Calculated properties

At the PBEsol level, a (112̄0)-oriented trigonal In₃NPAs surface (P3m1) (t_film = 4.0 Å) shows an ionization potential of 5.4 eV. Experimentally, MoTe2 (P63/mmc) has an ionisation energy of 4.9 eV ((0001) face, photoemission). According to LDA, a free-standing 2D crystal of 3R-MoTe₂ (R3m) (2-layer stack) (remark: doubtful) has an ionization potential of 5.0 eV. According to PBE, a (101̄0)-oriented hexagonal Hf₂S surface (P6₃/mmc) (t_film = 11.7 Å) has a surface energy γ of 2.0 J/m2. At the r2SCAN level, trigonal Pb₄CdSnTe₆ (P3̄m1) shows a calculated largest energy gap near the Fermi level of 0.693 eV and a calculated E_gap (HOMO-LUMO) of 0.693 eV. At the rev-vdW-DF2 level, a (110)-oriented GeS₂-II surface (t_film = 5.9 Å) (remark: doubtful: it includes the strain energy of another functional's geometry) shows a surface energy γ of 0.7 J/m2. At the PBEsol level, a (112̄0)-oriented hexagonal VNbC₂ surface (P6̄m2) (t_film = 5.9 Å) shows a magnetic moment of 0.1 Bohr magnetons per atom. At the LDA level, hexagonal TaNb₅N₆ (P6̄m2) shows a density of states N(E) averaged over approximately E_F ± 0.4 eV of 0.151 states/eV per atom. At the r2SCAN level, orthorhombic FeS (Pnma) shows a density of states N(E) averaged over approximately E_F ± 0.2 eV of 0.633 states/eV per atom.